Calculated properties

tetragonal LaMnO4 [No. 141]; PBE; density 4.69 g/cm³; energy above competing phases -151 meV/atom; cohesive energy 5.88 eV/atom
tetragonal Cs3MnI5 [No. 140]; r²SCAN+U+rVV10; density 4.34 g/cm³; energy above competing phases 0 meV/atom
orthorhombic Tl2Cd3Te4 [No. 72]; r²SCAN+rVV10; formation energy -0.4 eV/atom
K3SrTlSn3 [Cc]; HSE06; computed band gap 0.6 eV
tetragonal K2Na4Te3 [No. 139]; r²SCAN; density 2.99 g/cm³; energy above competing phases 8 meV/atom; cohesive energy 2.60 eV/atom
triclinic BaPbBr4 [No. 2]; HSE06; computed band gap 4.4 eV
Pd3S [Cmcm]; r²SCAN; magnetic moment 0.0 μB/atom
orthorhombic NiRh2O4 [No. 74]; r²SCAN+U; formation energy -1.0 eV/atom